First-principles data

PdAu in R3̄m, ε_biax = +2.25% in the (0001) plane
functional: r²SCAN
calculated bandgap energy: 0.00 eV

GeSiO₄ in P2₁
functional: LDA
lattice parameter a: 4.893 angstrom
lattice constant b: 4.920 angstrom
unit-cell edge length c: 6.887 angstrom
theoretical density: 3.300 g/cm^3
mean nearest-neighbour distance: 1.658 angstrom
β (conventional cell): 90.12 degrees

CdSnO₂ in P2₁/m, under 9 GPa
functional: HSE06@PBE
calculated direct band gap: 1.297 eV

Cd₃Zn₂S₃Se₂ in Cm
functional: r²SCAN+D4
remark: doubtful: it includes the strain energy of another functional's geometry
heat of formation: -0.84 eV per atom

L12 NiPt3 in Pm-3m
functional: GGA-PBEsol
electronic density of states near the Fermi level (within about 0.2 eV): 1.586 states/eV per atom
spin polarization near the Fermi level: -43.71 %
maximum atom-resolved spin moment: 0.710 Bohr magnetons

HfZrTiN₃ in P3m1
functional: PET-MAD-S 1.6 (machine-learned potential)
bulk modulus K: 221 GPa

SnGe₇Si₄ in P3m1, under biaxial strain of +3% in the (0001) plane, other dimensions fixed
functional: BLYP
E(ε) − E(0): 18.23 meV/atom
mean in-plane stress (negative in compression): 3.597 GPa

Sn₂SSe, free-standing 2D crystal
functional: HSE06@PBE
E_vac − E_CBM: 3.12 eV

Ge5Si3 in P3m1, +0.5% biaxial strain in the (0001) plane
functional: PET-MAD-S 1.6 (machine-learned potential)
remark: without LO-TO splitting
highest optical phonon frequency at Γ: 401 cm^-1

wurtzite gallium monoarsenide, [0001] axis strained by +3.6%, remaining dimensions unchanged
functional: Tersoff (force field)
minimum optical phonon frequency ω_min at the Γ point (imaginary modes negative): 89.83 cm^-1

rutile magnesium difluoride, in the FeF₂ lattice
functional: MACE-MPA-0 (machine-learned potential)
c44: 34.26 GPa
expt.: unstrained MgF2 (P42/mnm): C44 56.5 GPa (single crystal)

Zn4TeSe3 in P-43m
functional: HSE06@PBE
calculated direct band gap: 2.051 eV